| Crystal | Symmetry | Case | Method | Remark | Result |
|---|---|---|---|---|---|
| HfSiO4 | I41/amd | Si on Hf's site next to a vacancy of Hf, in its lowest form at each charge | DFT-HSE06 | the supercell may bias an open shell's anisotropy; not checked against measurements | lowest eigenvalue of the elastic dipole tensor in charge state 0 (positive for lattice expansion) -0.7 eV; median of the three elastic dipole tensor eigenvalues for the defect with charge 0 (positive when the crystal tends to expand) 10.0 eV; elastic dipole tensor, max. principal value (q = 0, > 0 for expansion) 22.3 eV |
| wurtzite BeO | #186 | interstitial Sb atom (Sb_i), in the most stable geometry along its diffusion pathway | DFT-HSE06 | a rival form or path lies close; not checked against measurements | lowest principal elastic dipole moment at charge -1 and E_F = E_v (positive sign: defect expands the lattice) 38.2 eV; intermediate principal value of the elastic dipole tensor (positive = expansive) for charge state -1, Fermi level at the VBM 48.0 eV; largest eigenvalue of the defect force-dipole tensor at charge -1, with the Fermi level at the valence band edge (positive when the defect expands the lattice) 67.6 eV |
| 4H-SiC | P63mc | Sc on Si's site next to interstitial H, in its lowest form at each charge | DFT-r2SCAN | not checked against measurements | lowest eigenvalue of the elastic dipole tensor in charge state 0 (positive for lattice expansion) 11.8 eV; median of the three elastic dipole tensor eigenvalues for the defect with charge 0 (positive when the crystal tends to expand) 16.8 eV; elastic dipole tensor, max. principal value (q = 0, > 0 for expansion) 18.2 eV |
| corundum (Al2O3) | - | Hf-vacancy pair (HfAl–VO), charge-state-specific ground-state geometry | DD-r²SCAN | not checked against measurements | lowest principal elastic dipole moment at charge +1 and E_F = E_v (positive sign: defect expands the lattice) 8.4 eV; intermediate principal value of the elastic dipole tensor (positive = expansive) for charge state +1, Fermi level at the VBM 10.5 eV; largest eigenvalue of the defect force-dipole tensor at charge +1, with the Fermi level at the valence band edge (positive when the defect expands the lattice) 14.3 eV |
| rhombohedral perovskite LaAlO3 | - | N-N pair (NO–NO), charge-state-specific ground-state geometry | DD-r²SCAN | rough, as the host's stress is far from linear; the supercell may bias an open shell's anisotropy; not checked against measurements | lowest principal elastic dipole moment at charge +3 and E_F = E_v (positive sign: defect expands the lattice) 15.5 eV; intermediate principal value of the elastic dipole tensor (positive = expansive) for charge state +3, Fermi level at the VBM 20.3 eV; largest eigenvalue of the defect force-dipole tensor at charge +3, with the Fermi level at the valence band edge (positive when the defect expands the lattice) 21.1 eV |
| periclase (MgO) | - | Li-Na pair (LiMg–NaMg), charge-state-specific ground-state geometry | HSEsol | the pair may not be bound; not checked against measurements | lowest principal elastic dipole moment at charge -2 and E_F = E_v (positive sign: defect expands the lattice) 7.3 eV; intermediate principal value of the elastic dipole tensor (positive = expansive) for charge state -2, Fermi level at the VBM 7.5 eV; largest eigenvalue of the defect force-dipole tensor at charge -2, with the Fermi level at the valence band edge (positive when the defect expands the lattice) 8.3 eV |
| α-quartz SiO2 | P3221 | C on O's site next to S on O's site, in its lowest form at each charge | DFT-r2SCAN | the supercell may bias an open shell's anisotropy; not checked against measurements | lowest principal elastic dipole moment at charge +1 and E_F = E_v (positive sign: defect expands the lattice) -4.5 eV; intermediate principal value of the elastic dipole tensor (positive = expansive) for charge state +1, Fermi level at the VBM 2.9 eV; largest eigenvalue of the defect force-dipole tensor at charge +1, with the Fermi level at the valence band edge (positive when the defect expands the lattice) 7.7 eV |
| alpha-quartz GeO2 | - | F-Y pair (FO–YGe), charge-state-specific ground-state geometry | DFT-r2SCAN | not checked against measurements | lowest eigenvalue of the elastic dipole tensor in charge state 0 (positive for lattice expansion) 1.3 eV; median of the three elastic dipole tensor eigenvalues for the defect with charge 0 (positive when the crystal tends to expand) 4.9 eV; elastic dipole tensor, max. principal value (q = 0, > 0 for expansion) 7.1 eV |
| diamond cubic Si | Fd-3m | Zn on Si's site next to interstitial H, in its lowest form at each charge | DD-r²SCAN | - | lowest principal elastic dipole moment at charge -1 and E_F = E_v (positive sign: defect expands the lattice) 4.5 eV; intermediate principal value of the elastic dipole tensor (positive = expansive) for charge state -1, Fermi level at the VBM 5.8 eV; largest eigenvalue of the defect force-dipole tensor at charge -1, with the Fermi level at the valence band edge (positive when the defect expands the lattice) 6.8 eV |
| HfO2 | #29 | C-Sc pair (CO–ScHf), charge-state-specific ground-state geometry | DFT-HSE06 | not checked against measurements | lowest principal elastic dipole moment at charge +3 and E_F = E_v (positive sign: defect expands the lattice) 4.4 eV; intermediate principal value of the elastic dipole tensor (positive = expansive) for charge state +3, Fermi level at the VBM 13.0 eV; largest eigenvalue of the defect force-dipole tensor at charge +3, with the Fermi level at the valence band edge (positive when the defect expands the lattice) 18.2 eV |
| zinc-blende ZnS | #216 | Cl-vacancy pair (ClS–VS), charge-state-specific ground-state geometry | DFT-HSE06 | not checked against measurements | lowest principal elastic dipole moment at charge +1 and E_F = E_v (positive sign: defect expands the lattice) -6.7 eV; intermediate principal value of the elastic dipole tensor (positive = expansive) for charge state +1, Fermi level at the VBM -2.4 eV; largest eigenvalue of the defect force-dipole tensor at charge +1, with the Fermi level at the valence band edge (positive when the defect expands the lattice) 0.4 eV |
| HfZrO4 | Pc | Sr on Hf's site next to Ta on Hf's site, an ordered alloy, in its lowest form at each charge | DD-r²SCAN | the supercell may bias an open shell's anisotropy; not checked against measurements | lowest principal elastic dipole moment at charge -2 and E_F = E_v (positive sign: defect expands the lattice) 12.7 eV; intermediate principal value of the elastic dipole tensor (positive = expansive) for charge state -2, Fermi level at the VBM 20.7 eV; largest eigenvalue of the defect force-dipole tensor at charge -2, with the Fermi level at the valence band edge (positive when the defect expands the lattice) 25.3 eV |
| wurtzite ZnO | #186 | Ag-Na pair (AgZn–NaZn), charge-state-specific ground-state geometry | DD-r²SCAN | not checked against measurements | lowest principal elastic dipole moment at charge -1 and E_F = E_v (positive sign: defect expands the lattice) 8.0 eV; intermediate principal value of the elastic dipole tensor (positive = expansive) for charge state -1, Fermi level at the VBM 10.8 eV; largest eigenvalue of the defect force-dipole tensor at charge -1, with the Fermi level at the valence band edge (positive when the defect expands the lattice) 12.5 eV |
| cubic BAs | - | La-vacancy pair (LaB–VB), in the most stable geometry along its diffusion pathway | DFT-PBEsol | not checked against measurements | lowest principal elastic dipole moment at charge -3 and E_F = E_v (positive sign: defect expands the lattice) 6.5 eV; intermediate principal value of the elastic dipole tensor (positive = expansive) for charge state -3, Fermi level at the VBM 30.0 eV; largest eigenvalue of the defect force-dipole tensor at charge -3, with the Fermi level at the valence band edge (positive when the defect expands the lattice) 30.3 eV |
| α-GaN | - | Be-Zn pair (BeGa–ZnGa), charge-state-specific ground-state geometry | DFT-HSE06 | not checked against measurements | lowest principal elastic dipole moment at charge -1 and E_F = E_v (positive sign: defect expands the lattice) -8.0 eV; intermediate principal value of the elastic dipole tensor (positive = expansive) for charge state -1, Fermi level at the VBM -5.2 eV; largest eigenvalue of the defect force-dipole tensor at charge -1, with the Fermi level at the valence band edge (positive when the defect expands the lattice) -2.7 eV |
| zinc-blende GaAs | #216 | Cu-Sn pair (CuGa–SnGa), charge-state-specific ground-state geometry | DFT-HSE06 | - | lowest principal elastic dipole moment at charge -1 and E_F = E_v (positive sign: defect expands the lattice) 2.6 eV; intermediate principal value of the elastic dipole tensor (positive = expansive) for charge state -1, Fermi level at the VBM 2.7 eV; largest eigenvalue of the defect force-dipole tensor at charge -1, with the Fermi level at the valence band edge (positive when the defect expands the lattice) 3.0 eV |
| monoclinic Ga2O3 | - | Zn-Zr pair (ZnGa–ZrGa), charge-state-specific ground-state geometry | DFT-HSE06 | the supercell may bias an open shell's anisotropy; not checked against measurements | lowest principal elastic dipole moment at charge +1 and E_F = E_v (positive sign: defect expands the lattice) 9.6 eV; intermediate principal value of the elastic dipole tensor (positive = expansive) for charge state +1, Fermi level at the VBM 15.2 eV; largest eigenvalue of the defect force-dipole tensor at charge +1, with the Fermi level at the valence band edge (positive when the defect expands the lattice) 15.7 eV |
| monoclinic ZrO2 | P21/c | Al on Zr's site next to La on Zr's site, in its lowest form at each charge | DFT-r2SCAN | not checked against measurements | lowest principal elastic dipole moment at charge -2 and E_F = E_v (positive sign: defect expands the lattice) -0.2 eV; intermediate principal value of the elastic dipole tensor (positive = expansive) for charge state -2, Fermi level at the VBM 8.7 eV; largest eigenvalue of the defect force-dipole tensor at charge -2, with the Fermi level at the valence band edge (positive when the defect expands the lattice) 23.1 eV |
| zircon (ZrSiO4) | - | Al-vacancy pair (AlSi–VO), charge-state-specific ground-state geometry | DFT-HSE06 | the supercell may bias an open shell's anisotropy; not checked against measurements | lowest principal elastic dipole moment at charge +2 and E_F = E_v (positive sign: defect expands the lattice) 2.8 eV; intermediate principal value of the elastic dipole tensor (positive = expansive) for charge state +2, Fermi level at the VBM 4.6 eV; largest eigenvalue of the defect force-dipole tensor at charge +2, with the Fermi level at the valence band edge (positive when the defect expands the lattice) 16.9 eV |
| Cu2O | Pn-3m | Zn on Cu's site next to interstitial H, in its lowest form at each charge | DFT-HSE06 | not checked against measurements | lowest eigenvalue of the elastic dipole tensor in charge state 0 (positive for lattice expansion) 2.8 eV; median of the three elastic dipole tensor eigenvalues for the defect with charge 0 (positive when the crystal tends to expand) 3.2 eV; elastic dipole tensor, max. principal value (q = 0, > 0 for expansion) 5.3 eV |
| C-type Sc2O3 | - | Ga-vacancy pair (GaSc–VSc), in the most stable geometry along its diffusion pathway | DFT-HSE06 | a rival form or path lies close; not checked against measurements | lowest principal elastic dipole moment at charge -3 and E_F = E_v (positive sign: defect expands the lattice) 4.8 eV; intermediate principal value of the elastic dipole tensor (positive = expansive) for charge state -3, Fermi level at the VBM 5.5 eV; largest eigenvalue of the defect force-dipole tensor at charge -3, with the Fermi level at the valence band edge (positive when the defect expands the lattice) 10.9 eV |
| diamond-cubic Ge | - | Bi-S pair (BiGe–SGe), charge-state-specific ground-state geometry | DFT-r2SCAN | - | lowest principal elastic dipole moment at charge -1 and E_F = E_v (positive sign: defect expands the lattice) 3.0 eV; intermediate principal value of the elastic dipole tensor (positive = expansive) for charge state -1, Fermi level at the VBM 5.7 eV; largest eigenvalue of the defect force-dipole tensor at charge -1, with the Fermi level at the valence band edge (positive when the defect expands the lattice) 14.5 eV |
| beta-Si3N4 | #176 | C-Mg pair (CN–MgSi), charge-state-specific ground-state geometry | DFT-r2SCAN | not checked against measurements | lowest principal elastic dipole moment at charge -1 and E_F = E_v (positive sign: defect expands the lattice) 4.4 eV; intermediate principal value of the elastic dipole tensor (positive = expansive) for charge state -1, Fermi level at the VBM 17.7 eV; largest eigenvalue of the defect force-dipole tensor at charge -1, with the Fermi level at the valence band edge (positive when the defect expands the lattice) 24.0 eV |
| cubic Y2O3 | Ia-3 | Ca on Y's site next to Ca on Y's site, in its lowest form at each charge | DFT-HSE06 | the pair may not be bound; not checked against measurements | lowest principal elastic dipole moment at charge -2 and E_F = E_v (positive sign: defect expands the lattice) 6.4 eV; intermediate principal value of the elastic dipole tensor (positive = expansive) for charge state -2, Fermi level at the VBM 6.6 eV; largest eigenvalue of the defect force-dipole tensor at charge -2, with the Fermi level at the valence band edge (positive when the defect expands the lattice) 7.6 eV |
| wurtzite AlN | - | Be-Li pair (BeAl–LiAl), charge-state-specific ground-state geometry | DFT-HSE06 | the pair may not be bound; not checked against measurements | lowest principal elastic dipole moment at charge -2 and E_F = E_v (positive sign: defect expands the lattice) -12.0 eV; intermediate principal value of the elastic dipole tensor (positive = expansive) for charge state -2, Fermi level at the VBM 7.2 eV; largest eigenvalue of the defect force-dipole tensor at charge -2, with the Fermi level at the valence band edge (positive when the defect expands the lattice) 8.3 eV |
| cubic InP | #216 | O-Si pair (OP–SiIn), charge-state-specific ground-state geometry | DFT-HSE06 | - | lowest eigenvalue of the elastic dipole tensor in charge state 0 (positive for lattice expansion) -19.9 eV; median of the three elastic dipole tensor eigenvalues for the defect with charge 0 (positive when the crystal tends to expand) -17.8 eV; elastic dipole tensor, max. principal value (q = 0, > 0 for expansion) -5.3 eV |